First-principles data

DFT-r2SCAN gives RbBeP (P-6m2) a mass density of 3.100 g cm⁻³, an average nearest-neighbour interatomic distance of 2.613 Å, an a-axis lattice constant of 3.758 Å, a cell length c of 5.494 Å and a ⟨d⟩ from the P site to its 3 NNs of 2.170 Å.

DFT-r2SCAN gives tetragonal NiPt2Co (P4/mmm) a mass density of 15.84 g cm⁻³, an average nearest-neighbour interatomic distance of 2.638 Å, an a-axis lattice constant of 3.830 Å, a cell length c of 3.630 Å and a ⟨d⟩ from the Co site to its 12 NNs of 2.662 Å.

DFT-r2SCAN predicts that GaAl4Sb5 (I-4) has a mass density of 4.450 g cm⁻³, an average nearest-neighbour interatomic distance of 2.667 Å, an a-axis lattice constant of 9.754 Å, a cell length c of 6.169 Å and a ⟨d⟩ from the Sb site to its 4 NNs of 2.671 Å.

DFT-r2SCAN predicts that cubic Tl2OsTi (F-43m) has a mass density of 14.05 g cm⁻³, an average nearest-neighbour interatomic distance of 2.918 Å, an a-axis lattice constant of 6.738 Å and a ⟨d⟩ from the Tl site to its 8 NNs of 2.918 Å.

DFT-r2SCAN gives hexagonal InZnTi4O2 (P-6m2) a mass density of 6.175 g cm⁻³, an average nearest-neighbour interatomic distance of 2.290 Å, an a-axis lattice constant of 3.016 Å, a cell length c of 13.78 Å and a ⟨d⟩ from the O site to its 6 NNs of 2.107 Å.

DFT-r2SCAN gives trigonal Zn6SeS5 (P31m) a mass density of 4.351 g cm⁻³, an average nearest-neighbour interatomic distance of 2.342 Å, an a-axis lattice constant of 6.647 Å, a cell length c of 6.298 Å, a mean S–neighbor distance (4 nearest neighbors) of 2.338 Å and a mean Se–neighbor distance (4 nearest neighbors) of 2.439 Å.

DFT-r2SCAN gives tetragonal CdAgNaGeSe4 (I-4) a mass density of 4.778 g cm⁻³, an average nearest-neighbour interatomic distance of 2.505 Å, an a-axis lattice constant of 6.448 Å, a cell length c of 10.56 Å, a mean Na–neighbor distance (4 nearest neighbors) of 2.898 Å and a mean Ag–neighbor distance (4 nearest neighbors) of 2.659 Å.

DFT-r2SCAN gives triclinic CdZn3Sb4P4 (P1) a mass density of 5.311 g cm⁻³, an average nearest-neighbour interatomic distance of 2.429 Å, an a-axis lattice constant of 6.069 Å, a b-axis lattice constant of 6.088 Å, a cell length c of 8.762 Å and a mean Cd–neighbor distance (4 nearest neighbors) of 2.761 Å.

DFT-r2SCAN gives orthorhombic ThCa2S4 (Cmmm) a mass density of 3.797 g cm⁻³, an average nearest-neighbour interatomic distance of 2.812 Å, an a-axis lattice constant of 8.029 Å, a b-axis lattice constant of 11.59 Å, a cell length c of 4.140 Å and a mean S–neighbor distance (4 nearest neighbors) of 2.851 Å.

DFT-r2SCAN predicts that rhombohedral Sn3S (R-3c) has a mass density of 6.174 g cm⁻³, an average nearest-neighbour interatomic distance of 2.850 Å, an a-axis lattice constant of 6.945 Å, a cell length c of 15.00 Å and a ⟨d⟩ from the Sn site to its 2 NNs of 2.850 Å.

DFT-HSE06 predicts that rhombohedral H4SnNI3 (R3) has a mass density of 3.348 g cm⁻³, an average nearest-neighbour interatomic distance of 1.785 Å, an a-axis lattice constant of 8.337 Å, a cell length c of 12.79 Å and a mean radius of the first coordination shell around the iodine site of 2.663 Å.

DFT-r2SCAN gives HfTiSi2O8 (I-4m2) a mass density of 5.553 g cm⁻³, an average nearest-neighbour interatomic distance of 1.693 Å, an a-axis lattice constant of 6.437 Å, a cell length c of 5.925 Å, a mean Hf–neighbor distance (8 nearest neighbors) of 2.163 Å and a mean Ti–neighbor distance (8 nearest neighbors) of 2.122 Å.

DFT-r2SCAN gives trigonal Ti4CAs2N (P-3m1) a mass density of 5.844 g cm⁻³, an average nearest-neighbour interatomic distance of 2.265 Å, an a-axis lattice constant of 3.201 Å, a cell length c of 11.76 Å and a ⟨d⟩ from the As site to its 12 NNs of 2.902 Å.

DFT-PBEsol gives monoclinic InBPSb (P2_1/m) a mass density of 5.613 g cm⁻³, an average nearest-neighbour interatomic distance of 2.179 Å, an a-axis lattice constant of 3.185 Å, a b-axis lattice constant of 5.515 Å, a cell length c of 9.506 Å and an angle between the a and c axes of the conventional cell of 99.55 °.

DFT-r2SCAN gives trigonal Al4PSb3 (P3m1) a mass density of 3.865 g cm⁻³, an average nearest-neighbour interatomic distance of 2.556 Å, an a-axis lattice constant of 4.231 Å, a cell length c of 13.97 Å and a ⟨d⟩ from the Al site to its 4 NNs of 2.603 Å.

DFT-r2SCAN predicts that monoclinic HgPb5Te6 (C2/m) has a mass density of 8.186 g cm⁻³, an average nearest-neighbour interatomic distance of 3.181 Å, an a-axis lattice constant of 7.920 Å, a b-axis lattice constant of 13.70 Å, a cell length c of 7.946 Å and an angle between the a and c axes of the conventional cell of 109.6 °.

DFT-r2SCAN predicts that orthorhombic Pt4VMnTa2 (Cmmm) has a mass density of 17.06 g cm⁻³, an average nearest-neighbour interatomic distance of 2.754 Å, an a-axis lattice constant of 5.525 Å, a b-axis lattice constant of 7.968 Å, a cell length c of 5.521 Å and a mean Mn–neighbor distance (12 nearest neighbors) of 2.782 Å.

DFT-r2SCAN gives trigonal SiGe (P-3m1) a mass density of 3.917 g cm⁻³, an average nearest-neighbour interatomic distance of 2.396 Å, an a-axis lattice constant of 3.907 Å, a cell length c of 6.458 Å and a minimum Si–neighbor distance d_min of 2.379 Å.

DFT-HSE06 predicts that cubic NbGaBa2O6 (Fm-3m) has a mass density of 6.812 g cm⁻³, an average nearest-neighbour interatomic distance of 2.165 Å, an a-axis lattice constant of 8.041 Å and a ⟨d⟩ from the Ba site to its 12 NNs of 2.843 Å.

DFT-r2SCAN gives MgZn2O3 (Immm) a mass density of 5.865 g cm⁻³, an average nearest-neighbour interatomic distance of 2.113 Å, an a-axis lattice constant of 3.007 Å, a b-axis lattice constant of 4.246 Å, a cell length c of 9.004 Å and a ⟨d⟩ from the Zn site to its 4 NNs of 2.127 Å.

DFT-r2SCAN gives tetragonal Ga3CdBa (I-4m2) a mass density of 6.428 g cm⁻³, an average nearest-neighbour interatomic distance of 2.838 Å, an a-axis lattice constant of 4.599 Å, a cell length c of 11.21 Å and a ⟨d⟩ from the Cd site to its 4 NNs of 2.747 Å.

DFT-r2SCAN predicts that orthorhombic AgAu2CuCs4 (Pmm2) has a mass density of 5.567 g cm⁻³, an average nearest-neighbour interatomic distance of 3.110 Å, an a-axis lattice constant of 4.918 Å, a b-axis lattice constant of 5.288 Å, a cell length c of 12.58 Å and a mean Au–neighbor distance (2 nearest neighbors) of 2.684 Å.

DFT-r2SCAN gives triclinic Cd2MgPbTeSSe2 (P1) a mass density of 5.339 g cm⁻³, an average nearest-neighbour interatomic distance of 2.616 Å, an a-axis lattice constant of 6.118 Å, a b-axis lattice constant of 6.224 Å, a cell length c of 6.377 Å and a mean Cd–neighbor distance (4 nearest neighbors) of 2.695 Å.

DFT-r2SCAN gives tetragonal Au2ScZr (P4mm) a mass density of 11.06 g cm⁻³, an average nearest-neighbour interatomic distance of 2.847 Å, a mean Zr–neighbor distance (14 nearest neighbors) of 3.192 Å and a mean Sc–neighbor distance (14 nearest neighbors) of 3.183 Å.